r²SCAN gives decohesion at a (0001) layer of interstitial hydrogen atoms in hexagonal Ru (P6_3/mmc) (7.9 H atoms/nm² (1 per 2 primitive surface cells), charge-neutral supercell, cleaved between atomic layers 2.13 Å apart) (remark: not checked against measurements) a relaxed work of separation W_sep (both surfaces combined) of 4.49 J/m².

PW6B95-D3(BJ)//ωB97X-D3(BJ) gives the abstraction Ga(C2H5)3(g) + F(g) → Ga(CH3CH)(C2H5)2(g) + HF(g) a 298 K reaction enthalpy of -171.7 kJ/mol.

r²SCAN+rVV10 on r²SCAN geometries gives interstitial Rh in H-free amorphous SiOC at 9% C (mean of per-cell minimum-energy sites) (remark: not checked against measurements; the glass is a bond-switching model) a (2+/+) thermodynamic transition level above the valence band edge of 0.23 eV, a (+/0) thermodynamic transition level above the valence band edge of 2.12 eV and a (0/-) thermodynamic transition level above the valence band edge of 3.04 eV.

LAK on r²SCAN geometries predicts that an In atom (bonded to 6 O; 3.95 Å from the defect) at interstitial H (charge +1; as a hydroxyl; nearest metals Zn at 2.3 Å, Zn at 2.4 Å, In at 2.5 Å, Zn at 2.5 Å and Zn at 2.6 Å) in a-In-Zn-O (cation ratio In:Zn = 1:2) (remark: such values missed their lab check, which had only other elements; a learned potential made the glass) has a C_Q (e²qQ/h) of ¹¹⁵In of 216 MHz.

rev-vdW-DF2//r²SCAN+rVV10 gives the reaction Zr* + 4 F* + 3 CH4(g) → Zr vacancy + ZrF(CH3)3(g) + 3 HF(g) at a top Zr atom (originally bonded to 6 F; already out on the surface, 6.4 Å from its lattice site) on fluorinated monoclinic ZrO2(-111) surface at a F coverage of 18.0 nm⁻² (rebuilt surface, 1.33 nm² simulation cell) (remark: r2SCAN+rVV10 missed its lab check on which materials etch; the last uptake includes an O atom's return to its site; the surface has many rebuilt forms, and lower ones may exist; the surface is metastable, as it has a lower form) an overall reaction energy per atom removed of 9.30 eV.

rev-vdW-DF2 predicts that gaseous Bi2(Et)4 (from the crystalline phase in P21/c with Z_prim = 2) has a dipole moment μ of 0.12 D, a lowest harmonic vibrational frequency of 18 cm^-1, a mean Bi-Bi bond length of 3.022 Å and an average Bi-C bond distance of 2.311 Å.

r²SCAN with half a core hole gives an O atom (neighbours Ga at 1.78 Å (which has 4 O), Ga at 1.79 Å (5 O)) in amorphous InGaZnO4 generated with a cooling rate of 270 K/ps (1 eV broadening applied, energies calibrated with the experimental ZnO peak, for defect-free quenched realization 6 after reorganising to a lower-energy structure) (remark: not checked against measurements; a learned potential made the glass) an O K-edge XANES peak height (absolute cross section, peak 1 of 2) of 1.11 Mb and a peak absorption cross section at the oxygen K edge (2nd peak out of 2) of 0.97 Mb.

r²SCAN gives arsenic incorporated on the oxygen sublattice in alpha-Al2O3 (overall spin moment 0 μB when the defect charge is +3, 1 μB when it is +2, metastable arrangement when it is +2) (remark: it has rearranged away from the named sites; one charge is never the lowest (negative U); this method missed its lab check) a (3+/2+) thermodynamic transition level above the valence band edge of 3.56 eV and a (3+/2+) thermodynamic transition level below the conduction band edge of 3.59 eV.

r²SCAN on r²SCAN+rVV10 geometries predicts that a surface Ge atom (bonded to 2 Si and Ge, and to C of the adsorbate; 0.5 Å below the adsorbate-free surface's top heavy atom) beside intact adsorbed acetylacetone (enol) on bare Si0.5Ge0.5(100), with buckled dimers (p(2×2)) (coverage 0.82 per nm²) (remark: one random arrangement of the alloy) has an atoms-in-molecules (AIM) charge on Ge in the ground state of 0.15 e and a final-state partial charge on Ge from Bader analysis, including the charge of the core hole of -0.41 e.

HSE06 ΔSCF on r²SCAN+rVV10 geometries predicts that a C atom (bonded to 3 H and C; one of 3 alike) of intact adsorbed NEt3 on OH-terminated m-ZrO2(-111) (4.5 bridging OH nm⁻²) (surface coverage 0.75 nm⁻²) (remark: not checked against measurements) has a core-level C 1s binding-energy shift (relative to C bonded to 3 H and C in gaseous NEt3) of -0.34 eV.

r²SCAN with HSE06 band edges predicts that Zn on Pb's site in PbZrO3 (Pbam) (on the 4g site with 4 O neighbours at a mean 2.50 Å) (remark: may be too deep; the host's gap is unsure) has a (0/2-) thermodynamic transition level above the valence band edge of 3.24 eV and a (0/2-) thermodynamic transition level below the conduction band edge of 0.62 eV.

B2GP-PLYP-D3(BJ)//ωB97X-D3(BJ) gives the gas-phase dissociative electron attachment e⁻ + Hf(GeH3)(NMe2)3 → Hf(GeH3)(NMe2)2 + NMe2⁻ (remark: not checked against measurements) a thermochemical threshold at 0 K of 4.06 eV.

binary-encounter-Bethe (BEB) theory on G0W0 levels//ωB97X-D3(BJ) predicts that gaseous GaH2(NMe2) (name: (dimethylamido)dihydridogallium) (remark: not checked against measurements) has an electron energy at which the ionization cross section peaks of 74 eV.

GGA-PBEsol gives polar o-Hf0.5Zr0.5O2 co-doped with cation-site Y (12.5%) and anion-site F (6.25%) (stress-free cell, one SQS of composition Hf14Zr14Y4O60F4, uniform +P to -P reversal, polar ↔ spacer layers) (remark: not checked against measurements) a barrier height for polarization switching of 72.5 meV per formula unit, an energy difference between the reversed and initial states at fixed dopant positions of 61.5 meV per formula unit and a ½ΔP on switching, c-axis component of 47.8 μC/cm².

rev-vdW-DF2 predicts that a van der Waals heterostructure of monolayer SnS2 on polar monolayer Al2Se3 (α-In2Se3 structure) (1×1 on 1×1 unit cells, polar layer strained to match, value with its dipole toward SnS2 minus value with it pointing away) (remark: not checked against measurements; rough, as the gap is nearly or fully closed; sensitive to the choice of valence shells) has an area-normalised change in total energy of -0.84 meV/Å^2.

r²SCAN ΔSCF on HSE06 geometries predicts that a Ga atom (bonded to 4 O at 1.83 to 1.90 Å; 2.4 Å from the defect's centre; 6.0 Å into the amorphous InGaZnO4 from the other interface) at an O vacancy with added H (charge +3; 6.3 Å into the amorphous InGaZnO4 from the interface) in a stack of amorphous SiO2 on amorphous InGaZnO4 (remark: atoms' shifts narrowly missed their lab check; one small model of the interface; includes a wider rearrangement of the stack; an unsure alignment; atoms move off their sites; the passivant doesn't stay bonded at the defect) has a Ga 2p core-level shift (CLS) referenced to the same atom in the defect-free cell of 0.91 eV.

HSE06 ΔSCF on r²SCAN+rVV10 geometries gives a B atom (bonded to 4 H and B; 1.8 Å above the adsorbate-free surface's top heavy atom) of intact adsorbed B2H6 on fluorinated monoclinic HfO2(001) surface with 7.6 bridging F atoms per nm² (surface coverage 0.95 nm⁻²) (remark: not checked against measurements; one of several forms of this termination; the surface is metastable, as it has a lower form; at best metastable, as a reacted form is lower) a ΔBE(B 1s) vs. B bonded to 4 H and B in B2H6(g) of -0.29 eV.

r²SCAN on r²SCAN+rVV10 geometries gives an O atom (bonded to C and Ti, and to Si of the surface; one of 3 alike) of intact adsorbed Ti(OMe)4 on clean NiSi(010) (Pnma setting, b the shortest axis) (surface coverage 0.89 nm⁻²) (remark: the thin slab distorts; the surface is metastable, as it has a lower form; partly dissociated, with a bond stretched by over 18%) an atoms-in-molecules (AIM) charge on O in the ground state of -1.40 e, a final-state partial charge on O from Bader analysis, including the charge of the core hole of -0.86 e, a number of electrons gained by the adsorbate on core-hole formation from Bader analysis, which overestimates the charge transfer of 0.52 and a max–min spread in initial-state O 1s chemical shifts among like atoms of 0.33 eV.

RPBE on r²SCAN geometries predicts that Os migration by the interstitial mechanism in TiAlN2 (I41/amd) (an ordered alloy) (remark: not checked against measurements) has a migration barrier Em (∥ [100]) of 1.85 eV, a migration energy for three-dimensional diffusion of 1.98 eV and a highest saddle-point energy along the Os diffusion path relative to bulk Os of 11.49 eV.

rev-vdW-DF2 predicts that the band of the antisymmetric Ga-F stretch of F bonded to two Ga (4 modes per cell) on fluorinated β-Ga2O3(010), with 2.9 terminal F and 8.7 bridging F per nm² (1.4 nm² supercell) has an average bond length for the stretching mode of 1.867 Å.

HSE06//r²SCAN+rVV10 gives the removal of one surface atom as H2O(g) on initially clean bixbyite In2O3(111) with 6.8 adsorbed H atoms per nm² (surface unit cell of 1.78 nm²) (remark: not checked against measurements; a rebuilt layer, which a real surface needn't reach; an upper bound; electrons probably enter the slab's conduction band, so it's sensitive to the cell and method) a lowest removal energy found among the sites, with any ligands supplied by the surface of 0.67 eV.

HSE06 ΔSCF predicts that an O atom (bonded to 1 Zn at 1.99 Å and 3 In at 2.15 to 2.22 Å; 3.2 Å from the defect's centre; 3.0 Å into the amorphous InGaZnO4 from the interface) at an O vacancy with added N (charge +1; 0.1 Å into the amorphous InGaZnO4 from the interface) in a stack of Al2O3 on InGaZnO4 (both amorphous) (remark: atoms' shifts narrowly missed their lab check; one small model of the interface; includes a wider rearrangement of the stack) has an O 1s chemical shift from the average binding energy in the bulk-like region of the amorphous InGaZnO4 in the absence of the defect of -0.08 eV.

transition-state theory with Eckart tunneling on PW6B95-D3(BJ)//ωB97X-D3(BJ) gives the abstraction SiH(CH3)3(g) + Cl(g) → Si(CH3)3(g) + HCl(g) (remark: in ωB97M-V at 300 °C it's limited by collisions, so only an upper bound; overstated, as the saddle lies below the reactants) a log₁₀ of the rate coefficient in cm³ molecule⁻¹ s⁻¹ at 100 °C in the high-pressure limit of -9.3, a log₁₀ of the rate coefficient in cm³ molecule⁻¹ s⁻¹ at 200 °C in the high-pressure limit of -9.3, a log₁₀ of the rate coefficient in cm³ molecule⁻¹ s⁻¹ at 300 °C in the high-pressure limit of -9.3 and a log₁₀ of the rate coefficient in cm³ molecule⁻¹ s⁻¹ at 400 °C in the high-pressure limit of -9.2.

ωB97M-V/SMD//B3LYP-D4 gives Ge–Si bond cleavage in GeH2(OH)-SiH3 (SiGe cluster model) by HF2⁻ and NH4⁺ in aqueous solution (microsolvated by 3 additional H2O, c(preassociated etchant) = 1 mol/L, competing associative path, not the lowest path found) (remark: this method missed its lab check; rough, as a constrained structure stands in for a saddle; ωB97M-V's barriers for Ge and SiGe are far above those from measured etch rates) a Gibbs free energy barrier at 25 °C (largest rise from the reactants or any preceding minimum) of 151.2 kJ/mol.

r²SCAN+rVV10 predicts that the reaction O-La(C5H5)2* + H2O → O-La(C5H5)(OH)* + CpH (co-reactant's ligand exchange; following O-H* + LaCp3 → O-La(C5H5)2* + CpH; the grafted La is bonded to two O and two OH of the surface) on hydroxylated α-cristobalite SiO2(101) (single silanols, 4.9 OH/nm²) (1.63 nm² surface cell) (remark: not checked against measurements) has an E_ads before reaction (negative = bound) of -0.84 eV, a reaction energy from separated reactants to separated products of 0.30 eV, a net energy change for adsorption plus surface reaction, starting from separated reactants and excluding product desorption of -0.14 eV and an energy required to desorb the gaseous product of 0.44 eV.

PBEsol on r²SCAN geometries predicts that an additional iridium atom in the amorphous Hf2Si2O5N2 matrix (+2 charge state, Fermi level at the middle of the gap, averaged over supercells using the most stable site in each) (remark: not checked against measurements; a learned potential made the glass) has an insertion energy relative to bulk Ir of 3.87 eV and a solution energy relative to an isolated Ir atom of -4.51 eV.

r²SCAN+rVV10 predicts that α-In2Se3-type Al2Se2Te QL, atomic order Se-Al-Se-Al-Te (bottom first) (homogeneous switching, fixed lattice constants, start: fourfold cation beneath, sixfold above, s = all-atom path length, polar state with fourfold cation beneath) (remark: not checked against measurements) has a vacuum-to-vacuum electrostatic potential step (top minus bottom, s = 0.34 Å) of -1.55 V, a vacuum-to-vacuum electrostatic potential step (top minus bottom, s = 0.69 Å) of -1.45 V, a vacuum-to-vacuum electrostatic potential step (top minus bottom, s = 1.03 Å) of -1.29 V, a vacuum-to-vacuum electrostatic potential step (top minus bottom, s = 1.38 Å) of -1.10 V, a vacuum-to-vacuum electrostatic potential step (top minus bottom, s = 1.84 Å) of -0.71 V and a vacuum-to-vacuum electrostatic potential step (top minus bottom, s = 2.17 Å) of -0.26 V.

B3LYP-D4/C-PCM with no outer waters gives the aqueous species Ge(C2H4NO2)2(OH)3⁻ (octahedral, singlet, ligand bound by 2 amine N and 1 carboxyl O; ligand, in any protonation state: glycinate) a harmonic wavenumber of the highest-frequency mode of 3804 cm^-1.

harmonic transition-state theory on RPBE//rev-vdW-DF2 gives the reaction Al(CH3)3* → Al(CH3)2* + CH3* on Rh(211) precovered with 1.7 hfac per nm² (1.78 nm² cell, hfac: hexafluoroacetylacetonate) (remark: the layer has a lower arrangement that the search missed; the layer rearranges into a higher form than its reference, and a lower one may exist; the search may have missed a lower arrangement of the layer; may be too fast, as any rise to the separated fragments isn't counted) a log10(reaction probability per collision from the gas) at 300 °C, site blocking by the layer ignored of -15.5.

DD-PBE0 on HSE06 geometries predicts that the magnesium-germanium pair (Mg_Al–Ge_Al) in AlN (charge -1, spin 1/2, about C1 symmetry, nucleus: Al with 4 N at 1.86 to 1.91 Å, 3.15 Å from the atom with the most spin) (remark: this charge is never the stable one; rough, as it's sensitive to the k-mesh; the isotropic part lacks core polarization) has a ²⁷Al isotropic hyperfine coupling constant of 11.1 MHz and an axial part b of the aluminum-27 hyperfine interaction (A∥ = A_iso + 2b) of 1.26 MHz.

TASK predicts that an As vacancy near the interface of Al2O3 on As-terminated GaAs(001) (0.7 Å into the GaAs from interface 1, the upper As-terminated (001) face of GaAs against Al2O3) (remark: one site in one model; includes a wider rearrangement of the stack; the defect moves or rebonds away from this site; the same calculation in HSE06 missed its lab check) has a (0/-1) charge transition level above the VBM of GaAs of 0.10 eV.

RPBE gives C diffusion along the Σ11 (332)[1-10] symmetric tilt grain boundary in bcc Mo (remark: the same calculation in r2SCAN missed its lab check) a Q along [1-10] (formation + migration) of 2.03 eV, a Q along [11-3] (formation + migration) of 1.18 eV, a minimum activation energy over directions, referenced to bulk diffusion of -0.06 eV and a minimum Qgb plus segregation energy, relative to lattice diffusion of -2.04 eV.